Calculations on CuBiBr2I2 (P2/m, #10) (at 1.5 GPa) with DFT (LDA) (remark: doubtful: the gap is so narrow that the bands may be inverted) yield an average electron effective mass of 0.34 m_e.

With DFT-PBE, we obtain for BaSrTi2O6 (P4/mmm) (+0.5% uniaxial strain along [001]) an average electron effective mass of 0.60 m_e.

Calculations on zirconium oxysulfide (ZrOS) (F-43m, #216) with DFT (LDA) yield an average electron effective mass of 0.43 m_e.

Calculations on lithium metathiogermanate (Li2GeS3) (Cc, #9) with SCAN (remark: doubtful) yield an average electron effective mass of 1.33 m_e.

Calculations on an atomically thin sheet of Al2PBr with DFT-PBEsol yield an average electron effective mass of 0.28 m_e.

Calculations on Ga6P5As (P-4m2, #115) (-1% uniaxial strain along [100]) with DFT-PBEsol yield an average electron effective mass of 0.37 m_e.

Calculations on ZrPtS4 (P2/m) with GLLB-SC yield an average electron effective mass of 0.43 m_e.

With rSCAN, we obtain for CaBe2N2 (P-3m1, #164) an average electron effective mass of 0.62 m_e.

Calculations on HgCd2S2Se (Imm2, #44) (on the lattice of HgZn2S2Se) with DFT-PBEsol yield an average electron effective mass of 0.06 m_e.

With DFT-PBEsol, we obtain for Li2BiSbO6 (R3, #146) an average electron effective mass of 0.50 m_e.

Calculations on α-AlF3 (R-3c) (on the lattice of GaF3) with optB88-vdW yield an average electron effective mass of 1.02 m_e.

With DFT (LDA), we obtain for CdInAlO4 (R3m) an average electron effective mass of 0.23 m_e.

With DFT-PBE, we obtain for PbSe (P63/mmc) an average electron effective mass of 0.23 m_e. When PbSe (Fm-3m) is measured, the electron mass is 0.3 m_e (density-of-states).

Calculations on MgZn7O8 (R3m, #160) with DFT (LDA) yield an average electron effective mass of 0.14 m_e.

With DFT-PBE, we obtain for Be2Zn2S3Se (P3m1, #156) an average electron effective mass of 0.24 m_e.

With optB86b-vdW, we obtain for InGaAl2N4 (P3m1) an average electron effective mass of 0.24 m_e.